PBEsol on HSE06 bands + spin-orbit coupling run on RbYS2 (R-3m, No. 166), (0001) biaxial strain, ε = -2% finished: μ_n (directional avg., T = 300 K) = 40.16 cm² V⁻¹ s⁻¹, mean mobility of electrons parallel to the strained plane at T = 300 K = 44.43 cm² V⁻¹ s⁻¹, mobility of electrons along the normal to the strained plane at T = 300 K = 31.60 cm² V⁻¹ s⁻¹
PBEsol on HSE06 bands + spin-orbit coupling run on ordered Mg0.5Zn0.5O (R-3m, No. 166), (0001) biaxial strain, ε = +4.5% finished: μ_n (directional avg., T = 300 K) = 220.4 cm² V⁻¹ s⁻¹, mean mobility of electrons parallel to the strained plane at T = 300 K = 215.8 cm² V⁻¹ s⁻¹, mobility of electrons along the normal to the strained plane at T = 300 K = 229.7 cm² V⁻¹ s⁻¹
PBEsol on HSE06 bands + spin-orbit coupling run on YGaN2 (P-4m2) (remark: doubtful) finished: μ_n (directional avg., T = 300 K) = 507.9 cm² V⁻¹ s⁻¹, ab-plane electron mobility μ_e at T = 300 K = 496.5 cm² V⁻¹ s⁻¹, mean mobility of electrons parallel to the strained plane at T = 300 K = 513.7 cm² V⁻¹ s⁻¹, mobility of electrons along the normal to the strained plane at T = 300 K = 496.5 cm² V⁻¹ s⁻¹
PBEsol on HSE06 bands + spin-orbit coupling run on AlBN2 (P3m1, No. 156), -1.5% axial strain in the [1-100] direction finished: μ_n (directional avg., T = 300 K) = 137.7 cm² V⁻¹ s⁻¹, μ_e along the stress axis at 300 K = 103.7 cm² V⁻¹ s⁻¹, average μ_e perpendicular to the stress direction at T = 300 K = 154.7 cm² V⁻¹ s⁻¹